SevenNet-0 (machine-learned potential) run on Ru₉Co in P6̄m2 finished: lowest optical phonon frequency at Γ (imaginary shown as negative) = -39.63 1/cm
MACE-MPA-0 (machine-learned potential) run on K₄IrS₄ in C2/m (remark: not the ground state) finished: lowest optical phonon frequency at Γ (imaginary shown as negative) = 47.76 1/cm